{"formula": "La3Co2Al3", "sg": "C2/m", "xc": "r²SCAN", "elastic stiffness constant C44 [GPa]": 46.4, "elastic stiffness constant C55 [GPa]": 9.1, "elastic stiffness constant C66 [GPa]": 56.7, "elastic stiffness constant C15 [GPa]": 7.8, "elastic stiffness constant C25 [GPa]": -5.1, "elastic stiffness constant C35 [GPa]": -9.4}